Simulation summary

orthorhombic GaS3Y (space group Pnma) by SCAN0 → theoretical energy band gap 3.15 eV
tetragonal Br5In2K3 (space group I4/mmm), -2.4% biaxial strain in the (100) plane by GW (G0W0 from r2SCAN) → theoretical energy band gap 2.81 eV
hexagonal Au2Lu (space group P6/mmm) by OFR2 → theoretical energy band gap 0.00 eV
orthorhombic AsCaCu4Sb (space group Cmmm), at 12 GPa by OFR2 → theoretical energy band gap 0.00 eV
triclinic C8H8O2Te2 (space group P-1), at 1.5 GPa by optB88-vdW → theoretical energy band gap 0.00 eV
triclinic CuGeLiMgSTe3 (space group P1) by GW (G0W0 from r2SCAN) → theoretical energy band gap 1.40 eV
monoclinic C13H10N4Te5 (space group C2), +1.5% biaxial strain in the (010) plane, other dimensions held by LDA → theoretical energy band gap 1.18 eV
rhombohedral Al3HfPd4 (space group R-3m), -3% biaxial strain in the (0001) plane, other dimensions held by MS-B86bl → theoretical energy band gap 0.00 eV
hexagonal Al6CoTi (space group P-6m2) by r2SCAN → theoretical energy band gap 0.00 eV
AuIn2 (space group Fm-3m) by HISS → theoretical energy band gap 0.00 eV [measured: band gap 0 eV (a metal, no gap)]
trigonal CsO6SW (space group P312) by LDA → theoretical energy band gap 0.00 eV
orthorhombic Hg6SSe6Sn2Te (space group Imm2) by optPBE-vdW → theoretical energy band gap 0.00 eV
Sc3CoIn3Ge2 (space group P-62m) by r2SCAN → theoretical energy band gap 0.00 eV
tetragonal HfNi2Si2 (space group I4/mmm), -0.5% uniaxial strain along [110] by TPSS → theoretical energy band gap 0.00 eV
tetragonal Sb2Y (space group P4/nmm), on the lattice of USb2 by HSEsol → theoretical energy band gap 0.00 eV
trigonal AsBaMoO6 (space group P312) by r2SCAN → theoretical energy band gap 0.31 eV
AlB2-type B2Hf by TPSS → theoretical energy band gap 0.00 eV [measured: band gap 0 eV (a metal, no gap)]
monoclinic H8NC3Cl (space group P2_1/c), +2.4% uniaxial strain along [010] by LDA → theoretical energy band gap 5.26 eV
trigonal AuNi9Sn2 (space group P-3m1) by HSE06 → theoretical energy band gap 0.00 eV
orthorhombic NbPd2 (space group Immm), at 6 GPa by HSE06 → theoretical energy band gap 0.00 eV
tetragonal RuZn2Zr3 (space group I4/mmm), I4/mmm order with 67% unlike pairs by HSE06 → theoretical energy band gap 0.00 eV
cubic Ag3O4V (space group P-43m), on the lattice of Ag3PO4 by HSE12s → theoretical energy band gap 1.81 eV
triclinic Ag3CuSe6Si2 (space group P1), at 2 GPa by HSE06 → theoretical energy band gap 1.03 eV
tetragonal Cd2La5Sn (space group I4/mcm), -1.2% biaxial strain in the (001) plane by HSE06 → theoretical energy band gap 0.00 eV